Q: What does r2SCAN+D3(BJ)-ATM give for the (11-20) surface plane of Ba<sub>2</sub>Zn<sub>2</sub>O<sub>2</sub>SeTe (P3m1) (10.5 Å film)?
A: The electron affinity is 1.85 eV.

Q: What does HSE06 give for the (010) surface plane of SrAuSbTe<sub>3</sub> (P2<sub>1</sub>/m) (8.8 Å film)?
A: The calculated band-gap energy is 1.38 eV.

Q: What does HSE06 give for TaPd9In2 (I4/mmm) (remark: doubtful: it includes the strain energy of another functional's geometry)?
A: The E<sub>f</sub> is -0.66 eV/atom.

Q: What does HSE06 give for Ag2Sn2SiGeSe8 (C2)?
A: The calculated band-gap energy is 0.00 eV.

Q: What does HSE06 give for the (110) surface of BaSr3Cu2 (C2/m) (12.5 Å film)?
A: The work function is 2.55 eV.

Task: estimate the r2SCAN+SOC result for Cd at the Sn position (Cd<sub>Sn</sub>) (site 1 of 3) in CaNb<sub>6</sub>Sn<sub>6</sub> (P6/mmm) (1 in 12).
Answer: electronic DOS in a window of about ±0.4 eV centered on the Fermi energy 0.578 states/eV per atom

Q: What does r2SCAN+rVV10 give for C substituting for N (site 5 of 6) in Hf3Zr2TaN6 (P3m1) (1 in 24)?
A: The energy of substitution is 1.23 eV.

Q: What does HSE06 give for the (001) surface of TiTaB3 (Cmcm) (6.1 Å film)?
A: The calculated band-gap energy is 0.00 eV.

Task: estimate the PBEsol result for the URh2Ge2(100) surface (P4/nmm) (8.3 Å thick layer) (remark: not the ground state).
Answer: net magnetic moment μ 0.36 μB/atom

Task: estimate the HSE06 result for the (100) surface plane of Rb<sub>2</sub>NbO<sub>3</sub>F (I4mm) (10.0 Å film).
Answer: ⟨d<sub>NN</sub>⟩ 2.199 angstrom, distance between the top and bottom atomic planes of the slab 8.483 angstrom and smallest interatomic separation 1.759 angstrom

Task: estimate the HSE06 result for a neutral Cl vacancy (V<sub>Cl</sub>) in a sheet of LaH<sub>2</sub>Cl (72-atom cell, from the pure elements) (remark: doubtful: it includes the strain energy of another functional's geometry).
Answer: E<sub>form</sub> 4.24 eV

Q: What does rVV10 give for CuAsO<sub>2</sub> (P-1)?
A: The lattice parameter along the a axis is 4.544 angstrom, the b-axis length is 5.307 angstrom, the c-axis lattice parameter is 5.816 angstrom, the theoretical density is 4.803 g/cc, the ⟨d<sub>NN</sub>⟩ is 1.848 angstrom and the average interlayer spacing is 3.781 angstrom.

Q: What does r2SCAN give for BaMoW2Se3 (P21/m)?
A: The theoretical density is 8.707 g/cc, the ⟨d<sub>NN</sub>⟩ is 2.770 angstrom, the lattice parameter along the a axis is 9.058 angstrom, the b-axis length is 4.490 angstrom, the c-axis lattice parameter is 9.059 angstrom and the lattice angle β of the conventional cell is 119.8 deg.

Task: estimate the r2SCAN result for a (010) slab of Pd<sub>8</sub>AgZn<sub>2</sub> (about 10 Å thick (on the ordered crystal's own axes), with Pt for the outermost Pd).
Answer: electronic DOS in a window of about ±0.2 eV centered on the Fermi energy 0.988 states/eV per atom

Task: estimate the LDA result for CaS2O6 (R3).
Answer: calculated lowest direct band-gap energy E<sub>dir</sub> 5.835 eV

Task: estimate the r2SCAN result for Hf at the La position (Hf<sub>La</sub>) in LaCuO<sub>3</sub> (Ama2) (1 in 6).
Answer: net spin magnetic moment per cell 1 μB and largest local spin magnetic moment μ<sub>spin</sub> 0.221 μB

Task: estimate the PBEsol result for the (100) surface plane of TlFeSe<sub>2</sub> (C2/m) (10.3 Å film) (remark: not the ground state; doubtful).
Answer: ⟨d<sub>NN</sub>⟩ 2.422 angstrom, distance between the top and bottom atomic planes of the slab 8.912 angstrom and smallest interatomic separation 2.225 angstrom

Task: estimate the HISS result for the (101) surface of Cu2ZrF8 (I422) (14.1 Å film).
Answer: net magnetic moment μ 0.18 μB/atom

Q: What does r2SCAN-L give for Ge substituting for Pb (6-fold site) in Pb2O3 (R-3) (1 in 16) (remark: doubtful: it includes the strain energy of another functional's geometry)?
A: The energy of substitution is -1.88 eV.

Q: What does PBEsol give for the (001) surface plane of ZrTiSn (P4/nmm) (7.7 Å film)?
A: The electronic DOS in a window of about ±0.2 eV centered on the Fermi energy is 0.763 states/eV per atom.

Q: What does HSEsol give for the (100) surface plane of RhNi<sub>3</sub> (I4/mmm) (7.1 Å film) (remark: doubtful: it includes the strain energy of another functional's geometry)?
A: The E<sub>surf</sub> is 2.06 J m⁻².

Q: What does SevenNet-0 (machine-learned potential) give for HfPd<sub>2</sub>Cu (I4/mmm) (remark: without LO-TO splitting)?
A: The highest optical phonon frequency at Γ is 161 1/cm.

Task: estimate the HSE06 result for W at the Si position (W<sub>Si</sub>) in sinoite (disilicon dinitride oxide) (1 in 24).
Answer: calculated largest gap near E<sub>F</sub> 2.718 eV, calculated energy separation between the highest filled and lowest empty states 2.718 eV and net spin magnetic moment per cell 2 μB

Task: estimate the r2SCAN+rVV10 result for La<sub>2</sub>FePdO<sub>6</sub> (R-3) (remark: not the ground state).
Answer: net magnetic moment μ 0.40 μB/atom

Q: What does LDA give for Hf2Ir (I4/mmm) (remark: doubtful: it includes the strain energy of another functional's geometry)?
A: The E<sub>f</sub> is -0.63 eV/atom.

Task: estimate the r2SCAN result for the (11-20) surface of HgZn4S3Te2 (R3m) (8.1 Å film).
Answer: E<sub>surf</sub> 0.22 J m⁻²

Q: What does BEEF-vdW give for Ni at the Mg position (Ni<sub>Mg</sub>) (site 1 of 2) in Mg<sub>3</sub>Sc<sub>9</sub>O<sub>2</sub> (P-3m1) (1 in 6)?
A: The electronic DOS in a window of about ±0.4 eV centered on the Fermi energy is 1.051 states/eV per atom.

Q: What does r2SCAN give for Cd6S5Se (C222)?
A: The bulk modulus B is 59 GPa.

Q: What does LDA give for Fe<sub>5</sub>Co<sub>4</sub>Ni (P4/m)?
A: The calculated band-gap energy is 0.00 eV.

Task: estimate the PBEsol result for Ta3Nb5Co8 (Cm).
Answer: electronic DOS in a window of about ±0.4 eV centered on the Fermi energy 0.762 states/eV per atom and E<sub>mix</sub> (ref. TaCo and NbCo, both Cmcm) 0.339 meV/atom

Task: estimate the PBEsol+DMFT result for Ba<sub>2</sub>HfMoO<sub>6</sub> (Fm-3m).
Answer: largest long-lived d-shell local moment in the paramagnetic state 1.680 μB and max. instantaneous d moment 2.117 μB

Q: What does PBEsol give for Ba substituting for Eu in EuFe2Si2 (I4/mmm) (1 in 5)?
A: The lattice parameter along the a axis is 3.965 angstrom, the c-axis lattice parameter is 9.885 angstrom, the average distance from the impurity site to the 16 nearest atoms is 3.170 angstrom and the change in average atomic volume is 3.279 %.